Simulation summary

1. GeCrTe3, sheet, +3.2% biaxial strain in its plane: DFT-PBE ionization potential 5.4 eV
2. H2CdO2, sheet, +2% biaxial strain in its plane: DFT-PBEsol ionization potential 4.4 eV
3. HfSSe, sheet: DFT-r2SCAN (remark: doubtful) ionization potential 6.2 eV
4. W<sub>2</sub>Se<sub>3</sub>Te, 2D sheet, -1% equibiaxial in-plane strain: DFT-PBE (remark: doubtful) ionization potential 5.1 eV
5. TiSSe, sheet: DFT-r2SCAN ionization potential 6.7 eV
6. Mg<sub>4</sub>I<sub>5</sub>Br<sub>3</sub>, 2D sheet, +3% equibiaxial in-plane strain: HSE06@PBE ionization potential 7.4 eV
7. WMoS<sub>4</sub> (tungsten molybdenum sulfide), 2D sheet, +3% equibiaxial in-plane strain: DFT-PBEsol ionization potential 5.7 eV
8. InGaTe<sub>2</sub> (indium gallium telluride), 2D sheet: PBE+D3 ionization potential 5.4 eV
9. GeSb<sub>2</sub>Se<sub>2</sub>Te<sub>2</sub>, 2D sheet, +2.4% equibiaxial in-plane strain: HSE06@PBE (remark: doubtful) ionization potential 6.2 eV
10. InGaSSe, 2D sheet, +0.75% equibiaxial in-plane strain: DFT-PBE (remark: doubtful) ionization potential 6.1 eV
11. Sc<sub>2</sub>P<sub>2</sub>SeS<sub>3</sub>Te<sub>2</sub>, 2D sheet: DFT-HSE06 (remark: doubtful) ionization potential 6.5 eV
12. PtAsF, sheet, +1.5% uniaxial strain in its plane, at right angles to a shortest lattice vector: DFT (LDA) (remark: doubtful) ionization potential 6.4 eV
13. molybdenum disulfide, 2D sheet: revPBE ionization potential 5.7 eV
14. Sn<sub>4</sub>N<sub>4</sub>Cl<sub>3</sub>Br, 2D sheet: DFT-PBEsol (remark: doubtful) ionization potential 6.6 eV
15. MoSeTe, sheet, +2% biaxial strain in its plane: HSE06@PBE (remark: doubtful) ionization potential 5.6 eV
16. MoSSe, sheet: PW91 (remark: doubtful) ionization potential 6.1 eV
17. GeS2, sheet, +3% uniaxial strain in its plane, at right angles to a shortest lattice vector: DFT-PBEsol ionization potential 5.6 eV
18. HfZrO<sub>3</sub>Te, 2D sheet, +2% uniaxial strain along the shortest lattice vector, other dimensions fixed: MS2 ionization potential 5.2 eV
19. Hf<sub>2</sub>ZrS<sub>4</sub>Se<sub>2</sub>, 2D sheet, uniaxial strain ε<sub>xx</sub> = +3.2%, x ∥ shortest lattice vector: DFT-PBEsol ionization potential 6.1 eV
20. YSnSbS<sub>4</sub>, 2D sheet: HSEsol (remark: doubtful) ionization potential 6.0 eV
21. indium monoselenide, 2D sheet, +1.5% equibiaxial in-plane strain: HSE06@PBE ionization potential 6.3 eV
22. SnGeS<sub>2</sub>, 2D sheet: DFT-PBE (remark: doubtful) ionization potential 5.1 eV
23. ZnGeBr<sub>6</sub>, 2D sheet, in the unit cell of CdGeBr<sub>6</sub>: DFT-PBEsol ionization potential 7.0 eV
24. MoSTe, 2D sheet: DFT-PBE (remark: doubtful) ionization potential 5.7 eV
25. CdPSe<sub>3</sub>, 2D sheet: HSE06@PBE ionization potential 6.1 eV
26. BiSb<sub>3</sub>S<sub>3</sub>Te<sub>3</sub>, 2D sheet, +6% equibiaxial in-plane strain: DFT-HSE06 (remark: doubtful) ionization potential 5.5 eV
27. SnPbSSe, 2D sheet: HSE06@PBE (remark: doubtful) ionization potential 4.9 eV
28. cadmium chloride, 2D sheet, in-plane uniaxial ε = +3%, ⊥ shortest lattice translation: DFT-HSE06 ionization potential 8.8 eV
29. ZnSnBr<sub>6</sub> (zinc tin bromide), 2D sheet, +4% equibiaxial in-plane strain: RPBE+D3 ionization potential 7.2 eV
30. CuTe<sub>2</sub>Br, 2D sheet, in the unit cell of CuTe<sub>2</sub>Cl: revPBE+D3(BJ) ionization potential 4.8 eV
31. boron arsenide, 2D sheet: DFT-PBEsol ionization potential 5.0 eV
32. gallium germanium telluride, 2D sheet: DFT-PBE ionization potential 5.0 eV